Within r²SCAN+rVV10//rev-vdW-DF2, SiBr3I on tetragonal WSi2(112) with Si termination (remark: the same calculation in rev-vdW-DF2 missed its lab check; an adsorbate has partly split) is found to have a surface binding energy of the adsorbate, E_b (negative if bound) of -0.97 eV and a ΔE_f [HBr(g)/SiH4(g)/HI(g)/H2(g) reference] of -4.00 eV.
RuCp2 adsorbed on fluorinated bixbyite Y2O3(111), with 3.1 bridging F per nm² (adsorbed without dissociation, 0.52/nm²) was studied in r²SCAN+rVV10 (remark: not checked against measurements), where its adsorption energy, negative when adsorption is favourable equals -1.17 eV.
acetylacetone (enol) adsorbed on a free monolayer of WSe2 (coverage 0.66 per nm², intact) was studied in ωB97M-V//r²SCAN+rVV10 (remark: not checked against measurements), where its adsorption energy, negative when adsorption is favourable equals -0.64 eV.
Within r²SCAN+rVV10, BMe3 adsorbed on hydroxylated α-Al2O3(0001), with 15.3 bridging OH per nm² (adsorbed without dissociation, 0.73/nm²) (remark: not checked against measurements) is found to have an adsorption energy, negative when adsorption is favourable of -0.55 eV.
CH4 adsorbed on bare β-Si3N4(0001) (coverage 0.67 per nm², intact) was studied in RPBE-D3//r²SCAN+rVV10 (remark: not checked against measurements; the surface is metastable, as it has a lower form; at best metastable, as a reacted form is lower in r2SCAN+rVV10), where its adsorption energy, negative when adsorption is favourable equals -0.25 eV.
Within r²SCAN+rVV10, O2 on a Ge(100)-(2×1) slab whose dimer atoms each carry one Cl (adsorbed without dissociation, 0.78/nm²) (remark: not checked against measurements; distant slab atoms move, so it may depend on the cell's size; at best metastable, as a reacted form is lower in r2SCAN+rVV10; a bond of the surface opens) is found to have an adsorption energy, negative when adsorption is favourable of -0.32 eV.
HN(CH3)2/TaSi2(10-12) (Si-terminated) was studied in optB88-vdW//rev-vdW-DF2 (remark: the same calculation in rev-vdW-DF2 missed its lab check), where its surface binding energy of the adsorbate, E_b (negative if bound) equals -1.21 eV and its formation energy relative to CH4(g), NH3(g) and H2(g) equals 0.67 eV.
Within ωB97M-V//r²SCAN+rVV10, BCl3 adsorbed on clean Si(100)-(2×2), primitive cell, buckled dimers (adsorbed without dissociation, 0.85/nm²) (remark: the same calculation in r2SCAN+rVV10 missed its lab check; at best metastable, as a reacted form is lower in r2SCAN+rVV10) is found to have an adsorption energy, negative when adsorption is favourable of -1.18 eV.
adsorbed BF3 on Mo(110) was studied in rev-vdW-DF2 (remark: this method missed its lab check), where its surface binding energy of the adsorbate, E_b (negative if bound) equals -0.65 eV and its formation energy relative to HF(g), BH3(g) and H2(g) equals -4.80 eV.
atomic Cl adsorbed on GaN(0001), with OH on three in four of the top Ga atoms and H2O on the rest (coverage 0.95 per nm²) was studied in r²SCAN+rVV10 (remark: not checked against measurements; the slab has an unscreened polarization field; the surface is metastable, as it has a lower form), where its adsorption energy, negative when adsorption is favourable equals -0.89 eV and its adsorption energy referenced to half a gas-phase Cl2 molecule equals 0.42 eV.
Within r²SCAN+rVV10, BuPO3H2 adsorbed on amorphous SiO2 with 4.1 Si-CH3 per nm² (adsorbed without dissociation, 0.69/nm²) (remark: not checked against measurements; one small patch, and a learned potential made the glass) is found to have an adsorption energy, negative when adsorption is favourable of -0.96 eV.
Within rev-vdW-DF2//r²SCAN+rVV10, SiCl4 adsorbed on AlN(0001) with 3/4 ML F (three F per four top Al atoms) (adsorbed without dissociation, 1.00/nm²) (remark: not checked against measurements; the slab has an unscreened polarization field; at best metastable, as a reacted form is lower in r2SCAN+rVV10; a bond of the surface opens) is found to have an adsorption energy, negative when adsorption is favourable of -1.03 eV.
MoCl3 on tetragonal MoSi2(112) with Si termination was studied in rev-vdW-DF2 (remark: this method missed its lab check; some starts fell apart, so it may be short-lived), where its surface binding energy of the adsorbate, E_b (negative if bound) equals -4.87 eV and its formation energy w.r.t. Mo(s) + HCl(g) + H2(g) equals -3.78 eV.
Within rev-vdW-DF2//r²SCAN+rVV10, atomic F on the bare (001) surface of monoclinic WO3 (at an adsorbate coverage of 0.92 per square nanometre) (remark: not checked against measurements; a self-trapped state could be lower; the gap nearly closes, so it's sensitive to the cell and method) is found to have an adsorption energy, negative when adsorption is favourable of -1.96 eV and an adsorption energy referenced to half a gas-phase F2 molecule of -0.78 eV.
Within RPBE//rev-vdW-DF2, atomic F adsorbed on Si-terminated ZrSi2(021) (axes c < a < b) (remark: the same calculation in rev-vdW-DF2 missed its lab check) is found to have a surface binding energy of the adsorbate, E_b (negative if bound) of -4.86 eV and an E_f (vs. HF(g), H2(g)) of -1.18 eV.
SiClI3/NiSi2(111) (Si-terminated) was studied in rev-vdW-DF2 (remark: this method missed its lab check), where its surface binding energy of the adsorbate, E_b (negative if bound) equals -0.71 eV and its ΔE_f [HCl(g)/SiH4(g)/HI(g)/H2(g) reference] equals -3.46 eV.
Within r²SCAN+rVV10, CoCp2 adsorbed on hydroxylated monoclinic ZrO2(-111), with 4.5 bridging OH per nm² (adsorbed without dissociation, 0.75/nm²) (remark: not checked against measurements) is found to have an adsorption energy, negative when adsorption is favourable of -0.94 eV.
SiMe3Cl adsorbed on bare hexagonal La2O3(0001) (adsorbed without dissociation, 0.83/nm²) was studied in RPBE-D3//r²SCAN+rVV10 (remark: not checked against measurements; at best metastable, as a reacted form is lower in r2SCAN+rVV10), where its adsorption energy, negative when adsorption is favourable equals -0.42 eV.
SiF4* on the Si-terminated RhSi(011) surface (MnP structure type, axes b < a < c) was studied in r²SCAN+rVV10//rev-vdW-DF2 (remark: the same calculation in rev-vdW-DF2 missed its lab check), where its surface binding energy of the adsorbate, E_b (negative if bound) equals -0.30 eV and its formation energy relative to HF(g), SiH4(g) and H2(g) equals -5.84 eV.
TiCl4 adsorbed on bare β-Ga2O3(010) (coverage 0.73 per nm², intact) was studied in RPBE-D3//r²SCAN+rVV10 (remark: not checked against measurements; partly dissociated, with a bond stretched by over 18%; the surface is metastable, as it has a lower form; a bond of the surface opens), where its adsorption energy, negative when adsorption is favourable equals -2.73 eV.
Rh(hfac)(CO)2 adsorbed on Rh(111) (hfac: hexafluoroacetylacetonate) was studied in optB88-vdW//rev-vdW-DF2 (remark: the same calculation in rev-vdW-DF2 missed its lab check), where its surface binding energy of the adsorbate, E_b (negative if bound) equals -3.41 eV and its reaction energy of formation from solid rhodium and the gases CH4, H2O, HF and H2 equals 10.16 eV.
Within rev-vdW-DF2, adsorbed CH2CO on Ni(111) (remark: this method missed its lab check) is found to have a surface binding energy of the adsorbate, E_b (negative if bound) of -1.40 eV and a formation energy relative to CH4(g), H2O(g) and H2(g) of 2.46 eV.
WF6/a-InGaZnO4 with 6.9 surface OH groups per nm² (adsorbed without dissociation, 0.86/nm²) was studied in rev-vdW-DF2//r²SCAN+rVV10 (remark: not checked against measurements; one small patch, and a learned potential made the glass; the surface is metastable, as it has a lower form; a bond of the surface opens), where its adsorption energy, negative when adsorption is favourable equals -1.66 eV.
I atom adsorbed on Ru(0001) at a Cl precoverage of 7.9 nm⁻² (1.02 nm² surface supercell) was studied in RPBE//rev-vdW-DF2 (remark: the same calculation in rev-vdW-DF2 missed its lab check on clean surfaces), where its surface binding energy of the adsorbate, E_b (negative if bound) equals -1.02 eV and its adsorption energy relative to that on the clean surface (positive = destabilized) equals 1.96 eV.